Computed values

ordered Ga0.6Al0.4As0.6Sb0.4 [I-4m2], at a pressure of 6 GPa; CHGNet 0.3.0+D3(BJ) (machine-learned potential) (remark: doubtful: it relaxed to a cell whose proportions differ from the given one's by over 8%); volume: 23 Å³/atom
Sn2GeSe6, sheet; PBE; hole mass (harmonic mean over directions): 0.325 m_e
ordered MgZr0.5Ti0.5O3 [I4/m]; PBEsol; volume: 11 Å³/atom
titanium(IV) oxide [P3121], +1% strain applied along the [11-20] axis; AM05; mean electron effective mass: 1.15 m_e; vs experimental value: unstrained TiO2 (anatase, I41/amd): electron mass = 1 m_e (approximate)
intermetallic TiCuAl [P3m1]; r2SCAN; bulk modulus: 115 GPa
SrCdVO4 [I4mm]; PBE; net magnetic moment: 0.1 μB/atom
lanthanum orthotantalate [P-4m2]; HSE06; theoretical band gap: 3.6 eV
PbNiCo2O4 [P2/m]; r2SCAN; density of states within about 0.2 eV of the Fermi level: 0.245 states/eV per atom
barium palladium phosphide (BaPd2P2) [P4/mmm]; PBE (remark: doubtful); density of states within about 0.2 eV of the Fermi level: 0.366 states/eV per atom
ordered Zr0.5Ti0.5VO4 [C222], -1.5% strain applied along the [100] axis; PBEsol; density of states within about 0.4 eV of the Fermi level: 0.423 states/eV per atom; spin polarisation near the Fermi level: 88.72 %; largest spin moment on one atom: 0.951 μB; energy relative to the unstrained cell: 1.351 meV/atom; uniaxial stress, positive in tension: -2.337 GPa
Sr4Bi3 [I-43d]; r²SCAN+rVV10 (remark: doubtful); density of states within about 0.4 eV of the Fermi level: 0.552 states/eV per atom
iridium palladium silicide (IrPd3Si4) [Pm]; PBE; formation energy: -0.6 eV/atom
MgAl2S2Se2 [R-3m], -1.6% equibiaxial strain in (0001); LDA; mean electron effective mass: 0.42 m_e
trilithium bismuthide [P63/mmc], [0001] axis strained by -2.4%, remaining dimensions unchanged; GW (G0W0@PBE); theoretical band gap: 0.9 eV; vs experimental value: unstrained Li3Bi (Fm-3m): band gap = 0.7 eV (thermal gap)
AlGaHfMoO8 [Cm], +1.2% equibiaxial strain in (010); PBEsol; energy relative to the unstrained cell: 3.375 meV/atom; mean in-plane stress, positive in tension: 3.802 GPa
indium gallium aluminum phosphide (InGaAlP3) [Cm]; r2SCAN; longitudinal speed of sound in a polycrystal: 6.128 km/s; transverse speed of sound in a polycrystal: 3.489 km/s; elastic Debye temperature: 411.8 K
α-quartz germanium(IV) oxide [P3221]; PBE; theoretical smallest direct gap: 3.157 eV; vs experimental value: band gap = 6.6 eV (hexagonal, quartz type)
Rb2FBr [P4/mbm]; WC; volume: 29 Å³/atom
ordered Sn0.25Si0.25Ge0.5 [Cm], Cm atomic arrangement with 44% mixed pairs; PBE; density: 4.707 g/cm³; mean distance to the nearest neighbour: 2.486 Å; lattice constant a: 21.71 Å; lattice constant b: 4.172 Å; lattice constant c: 7.239 Å; β of the conventional cell: 109.4 °
sodium magnesium arsenide (NaMgAs) [P4/nmm]; PBE; theoretical smallest direct gap: 0.884 eV
Pt3SSe5 [P3m1]; optB88-vdW; density of states within about 0.2 eV of the Fermi level: 0.146 states/eV per atom
wurtzite gallium monoarsenide [P63mc], at a pressure of 0.5 GPa; PBE0; theoretical band gap: 1.5 eV; vs experimental value: GaAs (phase not stated): band gap = 1.42 eV (approximate, undoped)
CsCl-type ScAl, -2.4% equibiaxial strain in (001); PBEsol; density of states within about 0.2 eV of the Fermi level: 0.415 states/eV per atom; mean Fermi velocity: 4.324 10⁵ m/s; energy relative to the unstrained cell: 4.050 meV/atom; mean in-plane stress, positive in tension: -1.141 GPa
zinc(II) chloride, atomically thin sheet; HSEsol; electron affinity: 2.6 eV
Pb2SnTiO6 [P4/mmm], at 4 GPa; PBEsol; hole mass (harmonic mean over directions): 0.454 m_e
lanthanum titanium aluminum sulfide (La2TiAlS6) [P4/mmm]; PBEsol; density: 4.537 g/cm³; mean distance to the nearest neighbour: 2.498 Å; lattice constant a: 4.632 Å; lattice constant c: 9.299 Å; mean distance from the S site to its 2 nearest neighbours: 2.319 Å
CaPbHfTiO6 [Pm], at a pressure of 6 GPa; LAK (remark: doubtful: the cells may differ in a second way, such as a distortion that only some of them made, so their differences needn't come from the stated change); mean electron effective mass: 0.90 m_e
ordered Sc0.6Ga0.4N [I4/mmm]; vdW-DF2; volume: 12 Å³/atom
fluorite silicon(IV) oxide; rSCAN (remark: doubtful: it includes the strain energy of another functional's geometry); energy relative to the C2221 structure: 1283 meV/atom
ordered WS0.25Se1.5Te0.25 [Cm], -1.5% equibiaxial strain in (100); r²SCAN+D3(BJ); hole mass (harmonic mean over directions): 1.008 m_e; energy relative to the unstrained cell: 7.162 meV/atom; mean in-plane stress, positive in tension: -3.694 GPa
Zn4SbB3O10 [Cm], fixed Cd4SbB3O10 cell; HSE06@PBE; theoretical band gap: 3.2 eV
cubic BaSnO3 [Pm-3m], -1% uniaxial strain along [111]; vdW-DF2; lowest optical phonon at the zone centre (negative if imaginary): 103.2 cm⁻¹